Simulation summary

Within DFT (r2SCAN), Al<sub>2</sub>CoCu<sub>3</sub>O<sub>6</sub> (space group C2/m, no. 12) is found to have an incompressibility of 193 GPa.
BeZr6Cl12 (space group R-3) was studied in DFT (r2SCAN), where its incompressibility equals 27 GPa.
AgCuLi<sub>4</sub>Sb<sub>2</sub> (space group P-4m2, no. 115) was studied in r2SCAN+rVV10, where its incompressibility equals 56 GPa.
Ir<sub>2</sub>Ni<sub>3</sub>O<sub>18</sub>Pt<sub>3</sub>Rh<sub>4</sub> (space group P3, no. 143) was studied in r2SCAN+U, where its incompressibility equals 234 GPa.
LaO<sub>19</sub>Pa<sub>7</sub> (space group R3m, no. 160) was studied in DFT (r2SCAN), where its incompressibility equals 198 GPa.
Within DFT (r2SCAN), Mg<sub>2</sub>O<sub>8</sub>W<sub>3</sub> (space group Cm, no. 8) is found to have an incompressibility of 158 GPa.
MoBO3 (space group R-3c) was studied in r2SCAN+U, where its incompressibility equals 192 GPa.
Within DFT (r2SCAN), ReTi<sub>3</sub> (space group Fm-3m, no. 225) is found to have an incompressibility of 171 GPa.
Na<sub>3</sub>O<sub>18</sub>Sb<sub>3</sub>Te<sub>2</sub>W (space group P321, no. 150) was studied in r2SCAN+rVV10, where its incompressibility equals 116 GPa.
CsGa<sub>2</sub>NaSb<sub>8</sub> (space group Pmn2<sub>1</sub>, no. 31) was studied in r2SCAN+rVV10, where its incompressibility equals 25 GPa.
ErBO3 (space group R-3c) was studied in DFT (r2SCAN), where its incompressibility equals 159 GPa.
Within DFT (r2SCAN), B<sub>16</sub>CaCrDy<sub>3</sub>Mn<sub>3</sub> (space group Pm, no. 6) is found to have an incompressibility of 187 GPa.
Within DFT (r2SCAN), Bi<sub>3</sub>O<sub>12</sub>PaSr<sub>4</sub> (space group P-1, no. 2) is found to have an incompressibility of 120 GPa.
Ga4SiO8 (space group C2/m) was studied in DFT (r2SCAN), where its incompressibility equals 186 GPa.
AgIn<sub>2</sub>LiTe<sub>4</sub> (space group I-4, no. 82) was studied in r2SCAN+rVV10, where its incompressibility equals 35 GPa.
Cs<sub>3</sub>CuSiTe<sub>4</sub> (space group Cm, no. 8) was studied in DFT (r2SCAN), where its incompressibility equals 13 GPa.
Al<sub>6</sub>Ga<sub>2</sub>GeSc<sub>3</sub> (space group C2/m, no. 12) was studied in DFT (r2SCAN), where its incompressibility equals 87 GPa.
cubic yttrium oxyfluoride (space group F-43m, no. 216) was studied in DFT (r2SCAN), where its incompressibility equals 156 GPa.
Within DFT (r2SCAN), Ge<sub>7</sub>Si (space group P-43m, no. 215) is found to have an incompressibility of 75 GPa.
Within DFT (r2SCAN), Li<sub>2</sub>MgO<sub>4</sub>Ti (space group Pc, no. 7) is found to have an incompressibility of 79 GPa.
Within r2SCAN+rVV10, Sb<sub>2</sub>Zn (space group Pna2<sub>1</sub>, no. 33) is found to have an incompressibility of 47 GPa.
Within DFT (r2SCAN), Na<sub>4</sub>OPt<sub>2</sub> (space group I4/mmm, no. 139) is found to have an incompressibility of 74 GPa.
Within r2SCAN+rVV10, Mo<sub>16</sub>S<sub>31</sub> (space group R3m, no. 160) is found to have an incompressibility of 57 GPa.
Within r2SCAN+rVV10, Au<sub>11</sub>Ga<sub>20</sub>K (space group P4mm, no. 99) is found to have an incompressibility of 88 GPa.